Calculated properties

Task: estimate the r2SCAN result for an O atom (bonded to 1 In and 2 Ga; 2.61 Å from the defect) at an O vacancy holding one H (charge -1; as H on metal; the missing O was bonded to 2 In and 1 Ga; nearest metals In at 1.9 Å, In at 2.5 Å, Ga at 3.1 Å, Ga at 3.7 Å and Ga at 3.8 Å) in amorphous InGaZnO4 (remark: not checked against measurements; a learned potential made the glass; it may ionize in a larger cell; metals trap two of the electrons, and in HSE06 such forms are almost never as stable as charge +1; without the cell's charged background, about 0.2 eV higher per unit of positive charge; with the core hole its sign may differ).
Answer: initial-state chemical shift of the O 1s binding energy from its mean in the defect-free film -0.03 eV and ΔE_B(O 1s, initial state) with respect to the same site in the defect-free cell -0.03 eV